clean Cu(111) surface, reaction Ru(EtCp)2 → C14H17Ru* + H* (by C-H scission; Ru(EtCp)2 = bis(ethylcyclopentadienyl)ruthenium) at a full inhibitor layer of diethyl sulfide (bound by Et2S → C4H9S* + ½ H2; 2.7 per nm²), surface cell area 1.48 nm² | r²SCAN+rVV10 (remark: an unconfirmed saddle; the inhibitors move aside, over an unknown barrier) | Bader atomic charge of the C atom taking part in the reaction, at the transition state -0.18 e | Bader atomic charge of the H atom taking part in the reaction, at the transition state -0.12 e
the gas-phase ion-pair formation e⁻ + AlEt2 → AlEt⁺ + C2H5⁻ + e⁻ | r²SCAN-D4//ωB97X-D3(BJ) (remark: not checked against measurements) | minimum energy thermochemically required for the reaction at 0 K 9.45 eV
a-In-Ga-O (cation ratio In:Ga = 1:1), Ga atom (neighbours O at 1.83, 1.86 and 1.89 Å; H at 1.58 Å; nearest metal Ga at 2.90 Å; 1.58 Å from the defect) at an O vacancy holding two H (charge +2; as one H on metal and a hydroxyl; the missing O was bonded to 1 In and 2 Ga; nearest metals Ga at 1.6 Å, In at 2.1 Å, Ga at 2.7 Å, Ga at 3.0 Å and In at 3.2 Å) | r²SCAN (remark: such values missed their lab check; a learned potential made the glass; the sign means little, as η is near 1) | ⁷¹Ga quadrupolar coupling constant C_Q -14.0 MHz | asymmetry parameter η of the electric field gradient tensor 0.88
tolbachite (CuCl2) in C2/m | rev-vdW-DF2 (remark: open d shells are described poorly without a U) | minimum Cl-Cl distance 3.146 Å | minimum Cl-Cu distance 2.289 Å | minimum Cu-Cu distance 3.326 Å
SiGe (F-43m) with Bi replacing 3.7% of the Si atoms (8.7×10²⁰ cm⁻³), ordered-alloy model without spin-orbit coupling, periodic arrangement of neutral dopant atoms, undoped bulk r2SCAN cell dimensions | LAK on r²SCAN geometries (remark: not checked against measurements) | ratio of doped to pristine band group velocity at the Fermi level, with supercell folding corrected for 0.95 | unfolded spectral weight at the Fermi wave vector k$_{F}$ 92 % | Bi character of the band at the Fermi surface 5.1 % | replaced-atom character of the undoped band at the Fermi surface 1.7 %
amorphous Ga2O3, O atom (bonded to 3 Ga; 3.86 Å from the defect) at interstitial H (charge -1; as a hydroxyl; nearest metals Ga at 2.4 Å, Ga at 2.7 Å, Ga at 2.8 Å, Ga at 2.9 Å and Ga at 3.1 Å) | r²SCAN (remark: not checked against measurements; a learned potential made the glass; metals trap two of the electrons, and in HSE06 such forms are almost never as stable as charge +1; without the cell's charged background, about 0.2 eV higher per unit of positive charge; with the core hole its sign may differ) | ΔE$_{B}$(O 1s, initial state) with respect to the pristine-film O average -0.29 eV | defect-induced initial-state shift in the O 1s binding energy of the same atom 0.03 eV
[ZnF$_{3}$(OH)]²⁻ dianion in the aqueous phase, tetrahedrally coordinated, S = 0 state | B3LYP-D4/C-PCM with no outer waters | distance from the most positive H to its bonded O atom 0.968 Å | zero-point vibrational energy (ZPVE) 41.0 kJ mol⁻¹ | CN_Zn 4
α-quartz SiO$_{2}$ in P3$_{2}$21, $\mathrm{Ge_{Si}}$-$\mathrm{V_{O}}$ complex, charge +1, spin 1/2, about C1 symmetry, nucleus: Si with 4 O at 1.61 to 1.62 Å, 3.11 Å from the atom with the most spin | r²SCAN on HSE06 geometries (remark: this charge is never the stable one) | net unpaired spin inside the atomic Voronoi polyhedron 0.009 electrons